Calculated properties

Crystal; Theory; Result
L1_2-type compound Nb₃In at a richness in indium of 1; PBE surface energies in the Wulff construction; area fraction of the dominant facets 85.0 %
RuAl (B₂) phase at Al richness 0.6; VASP (PBEsol); "area fraction of the dominant facets 93.4 %; average WF 3.24 eV; average surface stress -1.70 N/m"
IrSn₂ (C₁) phase at Sn richness 0; our DFT code (PBE, five facets); area fraction of the dominant facets 74.6 %
NiAl (B₂) phase at Al richness 0.8; Quantum ESPRESSO (PBE, unrelaxed); "area fraction of the dominant facets 84.8 %; average WF 4.80 eV; WF spread 213 meV"